Calculated properties

| Compound | Symmetry | System | Functional | Remark | Result |
|---|---|---|---|---|---|
| abstraction TS for HfCl$_4$(g) + SiH$_3$(g) → HfCl$_3$(g) + SiH$_3$Cl(g) | - | along the doublet reaction coordinate | ωB97X-D3(BJ) | - | magnitude of ν$_{imag}$ 66 cm⁻¹; sum of Hirshfeld atomic charges Σq over the fragment from reactant 1 -0.21 e; integrated spin density on the atoms of reactant 1 0.95 |
| amorphous Ga-Zn oxide (Ga:Zn = 1:5) | - | O atom (bonded to 4 Zn at 1.88 to 2.11 Å), defect-free, quenched sample 2 | r2SCAN with semicore states | such values missed their lab check; a learned potential made the glass; the sign means little, as η is near 1 | ¹⁷O C_Q 2.00 MHz |
| Ni2Si | Pnma | interstitial H, another low site, H next to 3 Ni and 2 Si, 1.58 Å from the nearest ideal Ni site | r²SCAN | - | energy quantum of the softest of the three localised hydrogen vibrations with the host held fixed 99 meV; H LVM energy (middle of 3 modes, fixed host) 120 meV; highest H vibrational frequency ħω in the rigid-lattice approximation 135 meV |
| aqueous-phase [Ru(NH$_3$)$_3$(OH)(H$_2$O)$_2$]2+ | - | octahedral structure, 2S + 1 = 2 | B3LYP-D4/C-PCM with no outer waters | - | highest vibrational wavenumber in the harmonic approximation 3808 cm⁻¹ |
| breakup of surface-bound CH$_2$CH into an adsorbed CH$_2$C fragment and one hydrogen adatom on the scandium/silicon-terminated (010) face of ScSi (c the shortest axis, b the longest) | - | - | RPBE//rev-vdW-DF2 | not checked against measurements | Δ$_r$E for separately adsorbed species 0.31 eV |
| methyl-terminated amorphous SiO$_2$ with residual OH (2.8 Si-CH$_3$ and 1.4 OH per nm²), a model of SiOCH | - | reaction O-H* + RuCpEt(CO)2 → O-RuEt(CO)2* + CpH (RuCpEt(CO)2 = dicarbonyl(cyclopentadienyl)(ethyl)ruthenium) at a full inhibitor layer of bis(dimethylamino)dimethylsilane (bound by SiMe2(NMe2)2 + H* → SiC4H12N* + C2H7N; 0.7 per nm²), supercell area of 1.45 nm² | HSE06-D3(BJ)//r2SCAN+rVV10 | not checked against measurements; one patch of a glass that a learned potential made; the slab may have a lower form | saddle-point energy relative to the isolated reactants 1.17 eV; energy barrier with respect to the adsorbed state 1.89 eV; change in transition-state energy due to the inhibitor (inhibited − uninhibited, most favorable site on each) 0.64 eV; reaction energy before product desorption, relative to the separated reactants 0.85 eV; ΔE$_r$ for non-interacting reactants going to non-interacting products 1.72 eV |
| electron-induced dipolar dissociation of gaseous MoH$_2$Cl into Cl⁻ and rearranged MoH$_2$⁺ | - | - | r2SCAN-D4//ωB97X-D3(BJ) | not checked against measurements | thermodynamic threshold energy at 0 K 7.77 eV |
| extra F atom at the dangling bond of a Si atom bound to three C atoms near the interface of SiO$_2$ on the (0001) and (000-1) faces of 4H-SiC | - | 4H-SiC(0001) Si-face/SiO$_2$, interface no. 1, 0.8 Å on the semiconductor side | r²SCAN | one site in one model; the site was built around H, so may be tight; a lower structure may be missing; not checked against measurements | binding energy (positive if bound) relative to interstitial F 7.3 Å into the 4H-SiC (Fermi level at the VBM of 4H-SiC) 4.76 eV; binding energy (positive if bound) relative to interstitial F 7.3 Å into the 4H-SiC (Fermi level at mid-gap of 4H-SiC) 6.09 eV; binding energy (positive if bound) relative to interstitial F 7.3 Å into the 4H-SiC (Fermi level at the CBM of 4H-SiC) 4.79 eV |
| amorphous InGaZnO$_4$ cooled from the melt at 270 K/ps | - | O atom (bonded to 1 In and 2 Ga; to 2 In and 1 Ga without the defect; 2.70 Å from the defect) at interstitial H (charge -1; as a hydroxyl; nearest metals Zn at 2.4 Å, Ga at 2.4 Å, Ga at 2.8 Å, Ga at 3.4 Å and Ga at 3.6 Å) | HSE06 on r2SCAN geometries | such values missed their lab check; a learned potential made the glass; metals trap two of the electrons, and in HSE06 such forms are almost never as stable as charge +1; includes a lasting rearrangement of the glass | ¹⁷O C_Q 5.52 MHz |
| clean germanium (001) surface with a 2×1 reconstruction | - | reaction GeH4(g) → GeH3* + H* (dissociative adsorption) at neighbouring atoms of two dimers in one row (bare Ge and bare Ge), surface supercell of 2.56 nm² | transition-state theory on RPBE//r2SCAN+rVV10 | r2SCAN+rVV10 missed its lab check on barriers | decadic logarithm of the rate per available site in 1/s, from the gas phase over the barrier, at 1 Torr and 300 °C -3.3; decadic logarithm of the rate per available site in 1/s, from the gas phase over the barrier, at 1 Torr and 400 °C -2.4; decadic logarithm of the rate per available site in 1/s, from the gas phase over the barrier, at 1 Torr and 500 °C -1.7 |
| a Ga dangling bond (backed by two As and one O) near the interface of Al2O3 on Ga-terminated GaAs(001) | - | 0.8 Å into the GaAs from interface 1, the upper cation-terminated (001) face of GaAs against Al2O3, total charge -1, reaction: Ga-H + H in a bond of the channel → bare Ga + H2 | HISS | one path at one site in one model; the H2 is bound to the site; an end point may not be fully relaxed; not checked against measurements | energy of the transition state relative to the neutral dangling bond alone, H2 in the gas and an electron at the conduction edge of GaAs 0.19 eV; energy of the final state relative to the neutral dangling bond alone, H2 in the gas and an electron at the conduction edge of GaAs 0.07 eV |
| the gas-phase ion-pair formation e⁻ + MnI(CO)2 → Mn(CO)2⁺ + I⁻ + e⁻ | - | - | CCSD(T)//ωB97X-D3(BJ) | not checked against measurements | thermodynamic threshold energy at 0 K 6.63 eV |
| Si dangling bond (backed by three N) with added H near the interface of SiO2 on Si3N4 | - | within non-crystalline Si$_3$N$_4$, 6.8 Å from interface no. 1 | r²SCAN | one site in one model; a lower structure may be missing; not checked against measurements | binding energy of H relative to a free H atom (positive if bound), Fermi level at the VBM of amorphous Si$_3$N$_4$ 0.88 eV; energy gain on capture of a free H atom (positive if bound), Fermi level at the centre of the a-Si$_3$N$_4$ gap 2.65 eV; H binding energy with E$_F$ at the conduction band edge of a-Si$_3$N$_4$ (free-atom reference, positive = bound) 2.93 eV |
| SiH3N(CH3)2 adsorbed on Si-terminated CoSi2(111) precovered with 16.1 Si per nm² | - | 1.12 nm² cell | rev-vdW-DF2 | - | shortest adsorbate-to-substrate N–Si bond distance 2.02 Å; C-N bond length of the adsorbed species 1.50 Å; N-Si bond length of the adsorbed species 1.84 Å; largest Si-H bond length inside the adsorbate 1.50 Å |
| Ir thermal ALD (CpIr(C2H4)2/purge/O$_3$/purge) on Ir(211) | - | doses: 10 Pa for 2 s then 100 Pa for 10 s, with 5 s purges | a mean-field microkinetic model on optB88-vdW//rev-vdW-DF2 (worse than guessing on published processes) | this model missed its lab check; every site acts as a step edge in the model; the precursor already loosens a ligand as it lands; the model has no sink for the precursor's carbon, so any that stays limits growth; saturation is unsure, as dense layers rebuild the surface; self-limited growth | net growth per cycle (GPC) of Ir at 300 °C 11 atoms/nm² |
| gas-phase electron-impact dissociative ionization V(SiH$_3$)Cl$_3$ + e⁻ → V(SiH$_3$)Cl$_2$⁺ (rearranged) + Cl + 2e⁻ | - | - | CCSD(T)//ωB97X-D3(BJ) | not checked against measurements; a large triples correction | thermodynamic threshold energy at 0 K 11.03 eV |
| beta-Si$_3$N$_4$ | - | gadolinium dopant on a silicon site | G0W0@r2SCAN + r2SCAN relaxation energies | the host's gap may be too narrow; not converged with the cell's size; not checked against measurements; 4f levels left out | ε(0/-1) − E$_v$ 1.27 eV |
| C substituting for Si at the Σ3 (111)[1$\bar{1}$0] symmetric tilt boundary in fluorite NiSi$_2$ | - | most open Si substitutional site, solute coverage 1/0.88 nm⁻² | r²SCAN | not checked against measurements | energy change on moving the solute from a substitutional site in bulk NiSi$_2$ to the segregation site -0.05 eV |
| cubic Y$_2$O$_3$ | Ia$\bar{3}$, #206 | scandium dopant on an yttrium site, site 8a, first shell 6 × O at 2.28 Å on average, μ$_i$ = μ$_i$(elemental) | rev-vdW-DF2 with HSE06 band edges | not checked against measurements | formation energy ΔE$_f$ with the Fermi level at the center of the bandgap 0.31 eV; thermodynamically stable charge state at E$_F$ = E$_{VBM}$ + E$_g$/2 0.00 e |
| gaseous InMe3(NH3) | - | name: amminetrimethylindium | ωB97M-V without VV10//ωB97X-D3(BJ) | not checked against measurements | static isotropic electronic polarizability α$_{iso}$ 13.7 Å^3 |
| Be-doped polar orthorhombic ZrO$_2$ (Pca2₁) with Be on 3.12% of cation sites and charge-compensating vacancies on 1.56% of O sites | - | biaxially strained (0%) (111) film, one Zr$_{31}$BeO$_{63}$ special quasi-random supercell, monodomain state, direction 1 the long axis and direction 3 the polar axis, with P measured from fluorite | PBEsol | not checked against measurements; functionals disagree widely | 33 component of the piezoelectric stress tensor e -2.92 C/m2 |
| layer of atomic O on the Al/Rh-terminated RhAl(110) surface | - | θ_O = 5.3 atoms/nm² | BEEF-vdW on rescaled rev-vdW-DF2 geometries | the same calculation in rev-vdW-DF2 missed its lab check on pure metals | mean adsorption energy per O atom (O taken from gaseous H2O minus H2, negative if exothermic) -0.69 eV |
| Ia-3 In$_2$O$_3$ containing 1.9×10²¹ Si atoms/cm³ in place of 6.25% of the In atoms | - | periodically repeated neutral dopants, site with 6 O neighbors and point symmetry -3, r2SCAN lattice constants of the pristine host, no SOC | r²SCAN | not checked against measurements; another form is close in energy, and other methods may prefer it | rigid-band E$_F$ − E$_{CBM}$ of the pure host at equal electron concentration 1.691 eV; Fermi-level DOS of the undoped crystal in the rigid-band approximation (RBA) at the same electron density n 2.4e+21 per eV per cm³ |
| α-Al$_2$O$_3$ | R$\bar{3}$c, #167 | nitrogen dopant on an oxygen site complexed with a vacancy on the aluminum sublattice, most stable geometry for each charge state | r²SCAN | the supercell may bias an open shell's anisotropy; not checked against measurements | biaxial strain coefficient of the formation energy ((001) plane, tensile strain positive) in charge state -3, Fermi energy at the valence-band maximum -410 meV/%; strain derivative of the defect formation energy for uniaxial stress along [100] (tensile strain positive), charge state -3, E$_F$ at the VBM, minimum over defect orientations -151 meV/%; upper limit over orientations of the formation energy vs. tensile strain slope, uniaxial stress along [100], charge -3, Fermi energy at the valence band edge -134 meV/% |
| am-Ga$_2$O$_3$ | - | O atom (neighbours Ga at 1.82 Å (which has 4 O), Ga at 1.86 Å (5 O), Ga at 2.29 Å (5 O); 2.46 Å from the defect) at an O vacancy (charge +1; the missing O was bonded to 3 Ga; nearest metals Ga at 1.7 Å, Ga at 2.0 Å, Ga at 2.8 Å, Ga at 3.1 Å and Ga at 3.4 Å) | HSE06 on r2SCAN geometries | a learned potential made the glass; it may ionize in a larger cell; this form is never the stable one in HSE06 | atomic s spin population ρ$_s$ in the PAW sphere 0.008 electrons; spin-up minus spin-down p occupancy of the atom's PAW sphere 0.036 electrons |
| conversion of adsorbed MoO$_2$Cl$_2$ and adsorbed boron into adsorbed MoO$_2$Cl and adsorbed BCl on Mo(321) | - | - | rev-vdW-DF2 | this method puts whole depositions too far uphill | Δ$_r$E for separately adsorbed species 0.10 eV |
| (0001) surface of LaF$_3$ | - | reaction La* + 3 F* + PMe3(g) → La vacancy + LaF3(PMe3)(g) at a top La atom (originally bonded to 9 F), cell area 1.33 nm² | RPBE//r2SCAN+rVV10 | not checked against measurements | ΔE$_{rxn}$ per atom removed (overall reaction) 2.42 eV |
| transition state of the gas-phase silylation Cu(P(CH3)3)(acac) + SiH4 → Cu(P(CH3)3)(SiH3) + Hacac | - | singlet path; Hacac: acetylacetone (enol), acac: acetylacetonate | ωB97X-D3(BJ) | - | interatomic distance R(H-O) of the incipient bond 1.27 Å; Mayer bond order of the forming H-O bond 0.34 |
| 4H-SiC(0001) with bilayer-height steps and H termination away from the reaction site | - | reaction CH3* + H* → CH2* + H2(g) (elimination from an adsorbed fragment; the group's H leaves with the other site's H, and its C atom bonds to that site) at an atom of a step's edge and a top atom bonded to it (C-CH3 and Si-H), surface supercell of 2.62 nm² | r2SCAN+rVV10 | not checked against measurements | barrier height 3.47 eV; reverse reaction barrier relative to the adsorbed product state 1.16 eV |
| HfO2 | P21/c | (001) surface, baddeleyite structure, axes a < b < c, β = 100°, 15.6 Å slab, relaxed in the 1×1 cell, cut between atomic planes 0.21 Å apart, with O outermost on both sides | r²SCAN | may be a surface state | ionization energy from the highest occupied level 7.35 eV |
| GaN | P6$_3$mc, #186 | periodically ordered alloy containing 1 Al_Ga per 6 Ga lattice sites, wurtzite phase, neutral Ga$_5$AlN$_6$ cell with P31m symmetry, sheared on the (10$\bar{1}$0) plane in the [$\bar{1}$2$\bar{1}$0] direction, all other stresses relaxed to zero | r²SCAN | - | τ$_{true}$(γ = 1.4%) 1.64 GPa; τ$_{true}$(γ = 3.5%) 4.08 GPa; τ$_{true}$(γ = 7%) 8.00 GPa; τ$_{true}$(γ = 10.5%) 11.6 GPa; τ$_{true}$(γ = 14%) 14.8 GPa; τ$_{true}$(γ = 17.5%) 17.4 GPa |
| gaseous CoCp | - | name: (cyclopentadienyl)cobalt | ωB97M-V//ωB97X-D3(BJ) | - | Co(3d) character of the hole left by vertical ionisation 92 %; C(2p) character of the hole left by vertical ionisation 6 %; RMS radius of the vertically ionized orbital 1.0 Å |